Computed values

At the r2SCAN level, the (11-1) surface of ZrWO2N2 in P21 shows a surface formation energy of 1.16 J/m^2.
At the r2SCAN level, the (021) surface of germanium (Ge) in P21, No. 4 shows a surface formation energy of 0.87 J/m^2. Experimentally, Ge (Fd-3m) has a surface energy of 1.06 J/m² ({111} implied).
According to r2SCAN, the (111) surface of Sr2O(O3) in Cm, No. 8 (remark: perhaps lowered by a distortion) has a surface formation energy of 0.41 J/m^2.
According to r2SCAN+rVV10, the gamma-selenious anhydride(100) surface has a surface formation energy of 0.59 J/m^2.
According to r2SCAN+rVV10, the (1-11) surface of NaAuNb4Br4F24 in P-1 (remark: perhaps lowered by a distortion) has a surface formation energy of 0.23 J/m^2.
At the r2SCAN level, the Fe3NiGe4(10-11) surface in R3, No. 146 shows a surface formation energy of 1.11 J/m^2.
At the r2SCAN level, the ScIrZnGa(311) surface in F-43m, No. 216 shows a surface formation energy of 1.20 J/m^2.
At the r2SCAN level, the (112) surface of sodium tetrahydroaluminate (NaAlH4) in I41/a, No. 88 shows a surface formation energy of 0.24 J/m^2.
At the r2SCAN level, the ZnGe(NH3)2(NH)S2(11-20) surface in R3, No. 146 shows a surface formation energy of 0.07 J/m^2.
According to r2SCAN, the Bi2ZnO6(213) surface in P42/mnm, No. 136 has a surface formation energy of 0.94 J/m^2.
At the r2SCAN+U+rVV10 level, the LiCu5V2O8(101) surface in P-42m, No. 111 shows a surface formation energy of 0.79 J/m^2.
According to r2SCAN, the W3MnSi8(100) surface in P4/mmm, No. 123 has a surface formation energy of 2.04 J/m^2.